Simulation summary

compound; space group; method; result; experiment
HfCo7; P4/mmm; r2SCAN; "N(E_F) including spin-orbit coupling 0.57 per eV per atom; atomization energy per atom with SOC 4.81 eV atom⁻¹"; -
monoclinic Ba2Au2In; C2/c; r2SCAN; "ratio of absorption cross-section to particle volume for a small sphere suspended in water at wavelengths of 400 to 700 nm 34 μm²/μm³; ratio of absorption cross-section to particle volume for a small sphere suspended in water at wavelengths of 700 to 1350 nm 5.7 μm²/μm³"; -
InP; -; r2SCAN+rVV10; CBM effective mass 0.09 m0; electron mass = 0.077 m_e (zincblende, 300 K)
monoclinic ScSeS; P21; r2SCAN; V/N 20.9 Å3/atom; -
Ba3CrSb2O9; P-3m1; HSE06; magnitude of the largest Cr magnetic moment within atomic spheres 2.69 μ_B; -
monoclinic Cd3O2S; Cc; r2SCAN + SOC; "magnitude of the valence-band spin splitting 0.00 meV; conduction band spin-splitting energy 0.00 meV"; -
monoclinic C16H6O8Zn2; C2/c; r2SCAN+rVV10; "Zn 3d orbital occupancy per atom 9.9; barycentre of the filled part of the Zn 3d band referenced to the valence band edge E_v -4.53 eV; H 1s orbital occupancy per atom 0.7; barycentre of the filled part of the H 1s band referenced to the valence band edge E_v -5.43 eV; C 2p orbital occupancy per atom 2.6; barycentre of the filled part of the C 2p band referenced to the valence band edge E_v -4.77 eV"; -
tetragonal CoCrSbO6; P42nm; r2SCAN+U; Cr-projected spin moment magnitude from a calculation with spin-orbit coupling 1.76 μ_B; -
rhombohedral Ba2MnNbS6; R-3m; r2SCAN; "Ba 5p orbital occupancy per atom 6.0; band center ε_5p − E_F of occupied Ba states -12.98 eV; Mn 3d orbital occupancy per atom 5.3; band center ε_3d − E_F of occupied Mn states -3.44 eV; Nb 4d orbital occupancy per atom 3.8; S 3p orbital occupancy per atom 4.9"; -
Cr3Ni12Zn; P4/mmm; r2SCAN; "electric field gradient (EFG) V_zz at zinc nuclei 0.33 ×10²¹ V/m²; Zn-site field-gradient asymmetry parameter 0.00; size of the Zn NMR quadrupolar coupling C_Q 0.970 MHz; highest pure quadrupole resonance frequency of zinc 0.291 MHz"; -
monoclinic AuSe2; P21/m; r2SCAN; "ħω_p 0.75 eV; root-mean-square Fermi velocity 3.51 ×10⁵ m/s; product of resistivity and mean free path 318 ×10⁻¹⁶ Ω m²; minimum plasma energy ħω_p 0.69 eV; max. plasma freq. 0.84 eV; resistivity × MFP along the best axis 278 ×10⁻¹⁶ Ω m²"; -
rhombohedral Sr3MgIr8; R3m; r2SCAN; "Ir 5d orbital occupancy per atom 8.1; band center ε_5d − E_F of occupied Ir states -2.63 eV"; -